Computed values

(110) chalcopyrite copper gallium sulfide surface [I-42d, tetragonal], against: ZnS by band alignment (HSE06, as a correction to r2SCAN+rVV10) => CBO with respect to cubic ZnS (HSE06) -0.36 eV, Ev(cubic ZnS) − Ev at the HSE06 level -0.74 eV, min(CBO, VBO) relative to cubic ZnS (HSE06) -0.74 eV